Calculations on the (001) facet of monoclinic Fe4Pt3Pd2 in C2/m (7.7 Å thick) with vdW-DF-C09 (remark: doubtful: it includes the strain energy of another functional's geometry) yield a specific surface energy of 2.73 J/m^2.
With PBEsol, we obtain for the (100) facet of tetragonal RaZnPF in P4/nmm (8.3 Å thick) a specific surface energy of 0.60 J/m^2.
Calculations on the (001) surface of Co8Au in I4/mmm (5.3 Å film) with r²SCAN yield a specific surface energy of 2.21 J/m^2.
Calculations on the (010) facet of orthorhombic Mg2LaPt in Cmcm (10.3 Å thick) with PET-OMAD-S (machine-learned potential) yield a specific surface energy of 0.82 J/m^2.
With PBEsol, we obtain for the (100) facet of tetragonal thallium monosulfide in I4/mcm (7.7 Å thick) a specific surface energy of 0.18 J/m^2.
Calculations on the (11-20) facet of rhombohedral Ag2CuAl2 in R3m (4.3 Å thick) with r2SCAN+rVV10 (remark: doubtful: it includes the strain energy of another functional's geometry) yield a specific surface energy of 1.37 J/m^2.
Calculations on the (001) facet of orthorhombic V2Pt in Fmmm (17.6 Å thick) with PBEsol yield a specific surface energy of 3.46 J/m^2.
With r²SCAN, we obtain for the (110) surface of CdSiN2 in I-42d (10.1 Å film) a specific surface energy of 1.99 J/m^2.